compound; symmetry; system; functional; remark; result
cubic Ca2Si; -; -; MACE-MPA-0+D3(BJ) (machine-learned potential); -; volume 28.8 Å³ per atom
RuNiSi2; P21, #4; -; DFT-PBEsol; -; "lattice constant a 4.558 Å; lattice constant b 4.603 Å; lattice constant c 4.561 Å"
BaPbV2Se6; P-6m2; -; DFT-PBE; -; net magnetic moment 0.16 μB per atom
MgTiN2; Pnma, #62; C atom occupying a N lattice site (next to 2 Mg and 3 Ti), sublattice concentration 1/16; DFT-PBE; doubtful; "net spin moment of the cell 0.184 μB; largest spin moment on one atom 0.040 μB"